Crystal	System	Theory	Remark	Zn–O distance (attacked atom to leaving atom) [Å]	Distance from the molecule-derived F to the attacked Zn site [Å]	Separation of the migrating hydrogen from the molecule-derived fluorine [Å]	Distance between the leaving-group oxygen and the transferring hydrogen [Å]
amorphous-phase Zn₂SiO₄	reaction Zn-O + HF → Zn-F + H-O of one molecule with one Zn-O bond, reacting Zn–O bond of 2.04 Å, one selected for a low-lying TS, attacked Zn 5-fold coordinated by O, leaving O with 1 Si and 2 Zn neighbours at 104° and 125° to the bond, product state	r2SCAN+rVV10	a learned potential made the glass; other bonds change too; the molecule falls apart with no barrier	2.60	2.04	1.57	1.00